r²SCAN on HSE06 geometries run on monoclinic HfO2 in P21/c, Nb on Hf's site, charge -1, spin 1, about C1 symmetry, nucleus: O with 2 Hf at 1.99 to 2.07 Å and 1 Nb at 2.13 Å, 2.13 Å from the atom with the most spin (remark: in a test radical the isotropic part was over 25% off the all-electron value) finished: ¹⁷O A_iso = -0.86 MHz, axial component of the ¹⁷O hyperfine tensor, (A∥ − A_iso)/2 = -1.64 MHz
PBEsol on HSE06 geometries run on sapphire (Al₂O₃), C atom occupying an O lattice site (C(O)), charge +3, spin 1/2, about C1 symmetry, nucleus: O with 1 C at 1.43 Å and 3 Al at 1.95 to 2.07 Å, 1.43 Å from the atom with the most spin finished: ¹⁷O A_iso = -2.96 MHz, axial component of the ¹⁷O hyperfine tensor, (A∥ − A_iso)/2 = -12.7 MHz, ¹⁷O NQCC = -7.22 MHz, Voronoi spin population of the atom = 0.070 electrons